HSE run on rock-salt indium monophosphide, ε_[111] = -0.75%, uniaxial finished: calculated band gap = 0.00 eV; vs measured: unstrained InP (F-43m): band gap 1.3 eV (300 K)
GGA-PBEsol run on Zn2Mg2SeTe3 (R3m), +2% uniaxial strain along [11-20] finished: calculated band gap = 1.39 eV
HISS run on Ag2CdVTe4 (I-42m), -0.5% uniaxial strain along [001] (remark: doubtful: it relaxed to a cell whose proportions differ from the given one's by over 8%) finished: calculated band gap = 0.00 eV
sX-LDA run on BeZn2O3 (Cmc21, orthorhombic) finished: calculated band gap = 4.06 eV
HSEsol run on InSbSe3 (P21/m) finished: calculated band gap = 0.31 eV; vs measured: InSbSe3 (α, orthorhombic): band gap 1.1 eV
HSE run on Rh3Ag (Cmmm) finished: calculated band gap = 0.00 eV
HSE run on Pd2AuCu (P4/mmm, tetragonal) finished: calculated band gap = 0.00 eV
r2SCAN+rVV10 run on Li2TeI6 (P-31m) finished: calculated band gap = 1.95 eV
r2SCAN+rVV10 run on NiAlGa (Amm2, orthorhombic) finished: calculated band gap = 0.00 eV
HSE run on CaIn2PbBr6 (R3, rhombohedral), ε_[0001] = +1.5%, uniaxial finished: calculated band gap = 3.83 eV
GAM run on PdCuZn2 (Fm-3m), on the lattice of PdCuAl2 finished: calculated band gap = 0.00 eV
GLLB-SC run on Cs2TlVSe4 (I-42m), -2.25% uniaxial strain along [110], other dimensions held finished: calculated band gap = 2.77 eV
HSE run on W2TaAl (P42/mmc, tetragonal) finished: calculated band gap = 0.00 eV
DSH run on HfSnO4 (Cmmm) finished: calculated band gap = 5.21 eV
DD-r2SCANH run on ScGaN2 (P1) finished: calculated band gap = 4.27 eV
rVV10 run on In2Ga2S3Se (R3m, rhombohedral) finished: calculated band gap = 0.40 eV